Calculations on arsenic at an interstitial site in 2H-AlN (neutral, 1 unpaired electron) with r²SCAN yield an on-site force constant of As along the softest direction of 5.5 eV/Å², an intermediate principal on-site spring constant k_mid of arsenic of 26.0 eV/Å² and a largest eigenvalue of the on-site force-constant matrix of As of 37.5 eV/Å².